[r²SCAN] Ho₃O₃Sb (C2/m): electronic permittivity = 8.01, ionic permittivity = 16.4, refractive index = 2.83, birefringence = 0.775, reflectance below the gap = 0.228, electronic polarisability = 21.2 Å³ per formula unit
[HSE06] GaSiS3 (P-31m): electronic permittivity = 6.46, refractive index = 2.54, birefringence = 0.621, reflectance below the gap = 0.190, electronic polarisability = 15.4 Å³ per formula unit